Calculated properties

[HSE06+D3(BJ)] TiVMoSnS8 in P2/m: net magnetic moment μ = 0.25 Bohr magnetons per atom
[SCAN+rVV10] Cs3KRb2Au3Cl3 in Cm (remark: doubtful): hole effective mass m_h* harmonically averaged over directions = 4.102 m_e
[DFT (PBEsol)] HfZr2Se3Te3 in P3m1, at 4.5 GPa: DOS near E_F (about ±0.2 eV) = 0.285 states/eV per atom
[r2SCAN meta-GGA] MgCdGe2P4 in I-4: bulk modulus B_0 = 73 GPa
[DFT (PBEsol)] MgCdZn2S4 in P-42m, -2% biaxial strain in the (001) plane: mean atomic volume = 21.0 Å³ per atom
[optPBE-vdW] HfZrS3Se in Cm: hole effective mass m_h* harmonically averaged over directions = 0.339 m_e
[PBEsol+SOC] Ag3Pd in I4/mmm, on the lattice of Ag3Cu: DOS near E_F (about ±0.2 eV) = 0.298 states/eV per atom
[HSE06 hybrid DFT] SiN in Pnnm: mean atomic volume = 12.4 Å³ per atom
[DFT (PBEsol)] MgTiN2 in Pmmn: frequency of the lowest Γ-point optical mode (negative values denote imaginary frequencies) = -176.1 cm⁻¹
[PET-OMat-S (machine-learned potential)] CdY2Ag in P4/mmm: mean atomic volume = 25.2 Å³ per atom
[DD-r²SCANH] NaCuC2 in P4/mmm, +1% uniaxial strain along [100], other dimensions held: theoretical bandgap = 2.62 eV
[PET-MAD-S 1.6 (machine-learned potential)] NaLiSn2I6 in R3: elastic tensor component C44 = 9.27 GPa, ν_H = 0.293, polycrystalline P-wave velocity = 2.316 km/s, aggregate shear-wave velocity V_S = 1.252 km/s, Debye temperature Θ_D from the average sound velocity = 123.2 K